DFT results

Pd2CuAu in P4/mmm | EAM (force field) | VRH shear modulus G: 38.92 GPa | E_VRH: 108.3 GPa | elastic stiffness coefficient c11: 224.4 GPa | elastic stiffness coefficient c12: 119.8 GPa | elastic stiffness coefficient c13: 155.9 GPa | elastic stiffness coefficient c33: 181.8 GPa
Ti2RhPtSi2 in P-6m2 | SevenNet-l3i5 (machine-learned potential) (remark: doubtful: it relaxed to a cell whose proportions differ from the given one's by over 8%) | VRH shear modulus G: 42.99 GPa | E_VRH: 119.3 GPa | elastic stiffness coefficient c11: 267.5 GPa | elastic stiffness coefficient c12: 195.4 GPa | elastic stiffness coefficient c13: 138.0 GPa | elastic stiffness coefficient c33: 182.8 GPa
AuAgBr6 in P312 | PBEsol | VRH shear modulus G: 8.13 GPa | E_VRH: 22.47 GPa | elastic stiffness coefficient c11: 40.73 GPa | elastic stiffness coefficient c12: 24.50 GPa | elastic stiffness coefficient c13: 26.43 GPa | elastic stiffness coefficient c33: 50.37 GPa
LaAu3Cu2 in P6/mmm | MACE-MPA-0 (machine-learned potential) | VRH shear modulus G: 32.07 GPa | E_VRH: 86.55 GPa | elastic stiffness coefficient c11: 137.8 GPa | elastic stiffness coefficient c12: 75.58 GPa | elastic stiffness coefficient c13: 73.87 GPa | elastic stiffness coefficient c33: 139.3 GPa
Rb3AuC4N4 in R3c | PBEsol | VRH shear modulus G: 4.62 GPa | E_VRH: 12.41 GPa | elastic stiffness coefficient c11: 17.16 GPa | elastic stiffness coefficient c12: 7.23 GPa | elastic stiffness coefficient c13: 12.20 GPa
LiAlSn2O6 in R3 | PBEsol | VRH shear modulus G: 89.82 GPa | E_VRH: 222.4 GPa | elastic stiffness coefficient c11: 283.6 GPa | elastic stiffness coefficient c12: 101.6 GPa | elastic stiffness coefficient c13: 69.95 GPa | elastic stiffness coefficient c33: 233.7 GPa
BaTiN2 in P4/nmm | PBEsol | VRH shear modulus G: 48.36 GPa | E_VRH: 127.1 GPa | elastic stiffness coefficient c11: 195.1 GPa | elastic stiffness coefficient c12: 142.4 GPa | elastic stiffness coefficient c13: 65.49 GPa
Al2PAs in R-3m | PET-OMat-S (machine-learned potential) | VRH shear modulus G: 38.34 GPa | E_VRH: 96.32 GPa | elastic stiffness coefficient c11: 122.9 GPa | elastic stiffness coefficient c12: 42.16 GPa | elastic stiffness coefficient c13: 30.23 GPa | elastic stiffness coefficient c33: 141.7 GPa
SrCaPd2Au8 in Imm2 | PET-OMat-S (machine-learned potential) | VRH shear modulus G: 32.20 GPa | E_VRH: 87.06 GPa | largest normal-mode wavenumber at the simulation cell's Brillouin-zone center: 190.1 cm-1 | mixing energy relative to SrPdAu4 and CaPdAu4 in the P-6m2 structure: -1.415 meV/atom | ν_VRH: 0.352 | vL (polycrystal): 3.331 km/s
ZnSnPAs in R3m | MACE-MPA-0 (machine-learned potential) | VRH shear modulus G: 22.32 GPa | E_VRH: 58.25 GPa | elastic stiffness coefficient c11: 106.8 GPa | elastic stiffness coefficient c12: 47.90 GPa | elastic stiffness coefficient c13: 23.21 GPa | elastic stiffness coefficient c33: 66.64 GPa
Sr2Pd2Mn2SiGe3 in C2 | PET-OMat-S (machine-learned potential) | VRH shear modulus G: 48.38 GPa | E_VRH: 122.5 GPa | largest normal-mode wavenumber at the simulation cell's Brillouin-zone center: 350.6 cm-1 | mixing energy relative to SrPdMnGe2 and SrPdMnSi2 in the I-4m2 structure: 0.257 meV/atom | ν_VRH: 0.266 | vL (polycrystal): 4.801 km/s
Ti4Mo3Ir in Pmmm | MACE-MPA-0 (machine-learned potential) | VRH shear modulus G: 47.03 GPa | E_VRH: 128.6 GPa | ν_VRH: 0.367 | vL (polycrystal): 5.002 km/s | speed of sound (shear waves, polycrystal): 2.291 km/s | ΘD (elastic): 307.9 K
LaRhAu2 in I4/mmm | PET-OMat-S (machine-learned potential) | VRH shear modulus G: 35.02 GPa | E_VRH: 95.28 GPa | elastic stiffness coefficient c11: 149.4 GPa | elastic stiffness coefficient c12: 125.7 GPa | elastic stiffness coefficient c13: 81.15 GPa | elastic stiffness coefficient c33: 155.0 GPa
CuNbF6 in Fm-3m | PBEsol | VRH shear modulus G: 7.71 GPa | E_VRH: 22.04 GPa | elastic stiffness coefficient c11: 68.65 GPa | elastic stiffness coefficient c12: 44.30 GPa | elastic stiffness coefficient c44: 5.63 GPa
FrCsAt2 in P4/mmm | PET-MAD-S 1.6 (machine-learned potential) | VRH shear modulus G: 5.61 GPa | E_VRH: 13.34 GPa | elastic stiffness coefficient c11: 14.81 GPa | elastic stiffness coefficient c12: 3.08 GPa | elastic stiffness coefficient c13: 3.53 GPa | elastic stiffness coefficient c33: 14.54 GPa
MgZn5S3Se3 in P3m1 | MACE-MPA-0 (machine-learned potential) | VRH shear modulus G: 24.74 GPa | E_VRH: 65.19 GPa | elastic stiffness coefficient c11: 96.39 GPa | elastic stiffness coefficient c12: 46.36 GPa | elastic stiffness coefficient c13: 35.24 GPa | elastic stiffness coefficient c33: 110.1 GPa
Sc4As3S in Cmmm | PET-MAD-S 1.6 (machine-learned potential) | VRH shear modulus G: 58.87 GPa | E_VRH: 143.6 GPa | ν_VRH: 0.219 | vL (polycrystal): 5.991 km/s | speed of sound (shear waves, polycrystal): 3.592 km/s | ΘD (elastic): 436.9 K
NbRuBi in F-43m | PET-MAD-S 1.6 (machine-learned potential) | VRH shear modulus G: 49.49 GPa | E_VRH: 135.1 GPa | elastic stiffness coefficient c11: 270.9 GPa | elastic stiffness coefficient c12: 114.2 GPa | elastic stiffness coefficient c44: 36.07 GPa | ν_VRH: 0.365
Ca2Bi2O7 in C2/m | PET-OMat-S (machine-learned potential) | VRH shear modulus G: 22.21 GPa | E_VRH: 60.03 GPa | ν_VRH: 0.352 | vL (polycrystal): 4.389 km/s | speed of sound (shear waves, polycrystal): 2.099 km/s | ΘD (elastic): 266.8 K
Ti4MoAl in P4/mmm | PET-MAD-S 1.6 (machine-learned potential) (remark: doubtful: the cell is unstable against strain in DFT) | VRH shear modulus G: 36.85 GPa | E_VRH: 100.3 GPa | elastic stiffness coefficient c11: 161.6 GPa | elastic stiffness coefficient c12: 96.38 GPa | elastic stiffness coefficient c13: 102.8 GPa | elastic stiffness coefficient c33: 152.6 GPa
Ru2GaP in P4/mmm | PET-MAD-S 1.6 (machine-learned potential) | VRH shear modulus G: 83.81 GPa | E_VRH: 223.5 GPa | elastic stiffness coefficient c11: 423.0 GPa | elastic stiffness coefficient c12: 125.1 GPa | elastic stiffness coefficient c13: 145.4 GPa | elastic stiffness coefficient c33: 340.7 GPa
BaPdZnIn in R3m | PET-OMAD-S (machine-learned potential) | VRH shear modulus G: 14.69 GPa | E_VRH: 39.89 GPa | elastic stiffness coefficient c11: 82.81 GPa | elastic stiffness coefficient c12: 48.91 GPa | elastic stiffness coefficient c13: 28.39 GPa | elastic stiffness coefficient c33: 58.88 GPa
Mg3HfZr2Ir3Al3 in Imm2 | PBE0 | VRH shear modulus G: 73.62 GPa | E_VRH: 190.9 GPa | largest normal-mode wavenumber at the simulation cell's Brillouin-zone center: 375.8 cm-1 | mixing energy relative to MgZrIrAl and MgHfIrAl in the F-43m structure: -0.151 meV/atom | ν_VRH: 0.297 | vL (polycrystal): 5.252 km/s
SrZrCo2 in P4/mmm | HSE06 (remark: doubtful) | VRH shear modulus G: 37.62 GPa | E_VRH: 91.87 GPa | elastic stiffness coefficient c11: 114.5 GPa | elastic stiffness coefficient c12: 32.68 GPa | elastic stiffness coefficient c13: 23.49 GPa | elastic stiffness coefficient c33: 106.6 GPa